crystal & space group & system & functional & remark & result & experiment \\
\hline
TeP$_2$O$_6$F$_2$ & P$\bar{3}$ & +1% (0001) biaxial strain, out-of-plane dimension fixed & mTASK & - & calculated E$_g$^dir 5.117 eV & - \\
K2Li2MgZnTe4 & Cm & - & vdW-DF-C09 & - & formation energy from the elements -0.9 eV/atom & - \\
Cd$_2$KRbP$_2$ & P$\bar{3}$m1 & - & rSCAN & - & calculated VBM–CBM gap 0.6 eV & - \\
TiTa$_2$Mg & P4/mmm & - & PBEsol+DMFT & - & largest long-lived d-shell local moment in the paramagnetic state 0.211 Bohr magnetons; largest instantaneous d-shell moment m$_{inst}$ 1.615 Bohr magnetons; ratio of the quasiparticle effective mass to the band mass 1.086 & - \\
CuTaGe$_2$ & P4/nmm & - & r2SCAN & doubtful & ab-plane electron-phonon resistivity at 300 K 58.63 μΩ cm; c-axis ρ$_e$-ph at 300 K 118.9 μΩ cm; electron-phonon coupling strength λ 0.301; conduction-electron mean free path at 300 K 6.907 nm & - \\
Sn$_2$Ga$_4$PtPdCa$_2$ & Amm2 & - & PBEsol & - & DOS near E$_F$ (about ±0.4 eV) 0.357 states/eV per atom; G$_H$ 22.46 GPa; VRH-averaged elastic modulus E 61.00 GPa; maximum phonon frequency at Γ (simulation cell) 219.3 cm⁻¹; mixing enthalpy with respect to I4mm CaPdGa$_2$Sn and I4mm CaPtGa$_2$Sn 0.445 meV atom⁻¹; VRH Poisson's ratio 0.358 & - \\
AlGa$_5$P$_5$As & P3m1 & - & r²SCAN+rVV10 & - & formation energy from the elements -0.5 eV/atom & - \\
SnGeO$_2$ & P4mm & -4.5% (001) biaxial strain, out-of-plane dimension fixed & rVV10 & doubtful & minimum optical phonon frequency ω$_{min}$ at the Γ point (imaginary modes negative) 121.5 cm⁻¹ & - \\
LaLiOS & P4/nmm & - & PET-MAD-S 1.6+D3(BJ) (machine-learned potential) & - & mean atomic volume 17 Å^3/atom & - \\
CuRhHfSi$_2$ & I$\bar{4}$m2 & - & r2SCAN & - & ab-plane electron-phonon resistivity at 300 K 32.29 μΩ cm; c-axis ρ$_e$-ph at 300 K 25.04 μΩ cm; electron-phonon coupling strength λ 0.366; conduction-electron mean free path at 300 K 6.107 nm & - \\
Ga$_4$P$_3$As & P$\bar{4}$3m & at the lattice parameters of Ga$_4$P$_3$Sb & SOGGA11 & - & calculated E$_g$^dir 0.790 eV & - \\
Zn4S2SeTe & Pm & +1.6% uniaxial strain along [100] & r2SCAN & - & a-axis length 6.642 Å; b lattice parameter 3.974 Å; cell length c 6.866 Å; calculated density 4.877 g/cc; mean nearest-neighbor separation 2.398 Å; shortest Te–neighbor distance in the first coordination shell 2.581 Å & - \\
RbLaSSe & R3m & - & PBEsol & without LO-TO splitting & ω$_{max}$(Γ) 215 cm⁻¹ & - \\
TlAuI2 & C2/m & -0.5% uniaxial strain along [001] & mBJ & - & calculated E$_g$^dir 2.880 eV & - \\
PtCu & P4/mmm & - & r2SCAN & - & DOS near E$_F$ (about ±0.2 eV) 0.912 states/eV per atom; average Fermi velocity 4.020 10⁵ m/s; directionally averaged bare plasma frequency 6.900 eV; ħω_p,ab 7.143 eV; c-axis unscreened plasma energy 6.388 eV; directionally averaged resistivity–mean free path product 6.952 10⁻¹⁶ Ω m² & - \\
B$_4$PAs$_2$Sb & Pmm2 & - & PBEsol & - & minimum optical phonon frequency ω$_{min}$ at the Γ point (imaginary modes negative) 119.7 cm⁻¹ & - \\
Ba3Al2MoO9 & P-3m1 & - & r2SCAN & - & low-frequency dielectric constant 61 & - \\
Mo$_3$TaTi & Fmm2 & - & HISS & - & calculated VBM–CBM gap 0.0 eV & - \\
alpha-PbO2-type GeO2 & Pbcn & - & r2SCAN & - & a-axis length 4.310 Å; b lattice parameter 5.326 Å; cell length c 4.771 Å; calculated density 6.346 g/cc; mean nearest-neighbor separation 1.866 Å; shortest O–neighbor distance in the first coordination shell 1.866 Å & GeO2 (phase not stated): density = 4.228 g/cm³ (given as specific gravity) \\
In$_2$Se & P$\bar{3}$m1 & - & PBEsol & without LO-TO splitting & ω$_{max}$(Γ) 126 cm⁻¹ & - \\
Mn$_2$As$_5$P$_3$ & P1 & - & PBEsol & - & maximum phonon frequency at Γ (simulation cell) 427.1 cm⁻¹; mixing enthalpy with respect to P$\bar{1}$ MnP$_4$ and P$\bar{1}$ MnAs$_4$ 46.07 meV atom⁻¹ & - \\
27R-SiC & - & - & r²SCAN0 & - & calculated VBM–CBM gap 3.9 eV & SiC (6H): band gap = 3.0 eV (approximate value) \\
cubic BaFeO3 & Pm-3m & at 6 GPa & PBEsol & without LO-TO splitting & ω$_{max}$(Γ) 474 cm⁻¹ & - \\
EuTi2Ir2 & I4/mmm & - & LDA (VWN) & - & DOS near E$_F$ (about ±0.2 eV) 1.438 states/eV per atom; spin polarisation of the electronic states near the Fermi level 40.95 %; maximum local spin moment 6.630 Bohr magnetons & - \\
ZnMgO$_2$ & P$\bar{6}$m2 & +1% (10$\bar{1}$0) biaxial strain & PBEsol & - & strain energy E$_s$ 0.898 meV atom⁻¹; avg. in-plane stress (+ = tension) 1.608 GPa & - \\
Zn$_3$Co$_6$Si$_2$Ge & Cmmm & +2% (001) biaxial strain & HSE06 & - & DOS near E$_F$ (about ±0.4 eV) 0.343 states/eV per atom; strain energy E$_s$ 9.131 meV atom⁻¹; avg. in-plane stress (+ = tension) 6.519 GPa & - \\
SrBa & P$\bar{3}$m1 & - & r²SCAN-L & - & formation energy from the elements 0.0 eV/atom & - \\
Ga2Al2As3Sb & Fmm2 & - & HISS & - & electron band mass 0.15 m₀ & - \\
In$_4$CuPt & I422 & - & PBEsol & doubtful & DOS near E$_F$ (about ±0.2 eV) 0.371 states/eV per atom & - \\
Zr$_2$C & P$\bar{3}$1m & - & HSE06 & without LO-TO splitting & ω$_{max}$(Γ) 555 cm⁻¹ & - \\
AlCa$_2$SbO$_6$ & C2/m & - & PBEsol & - & elastic Debye temperature θ$_D$ 630.5 K & - \\
CsK2LiCl4 & Cmmm & - & rev-vdW-DF2 & - & mean atomic volume 29 Å^3/atom & - \\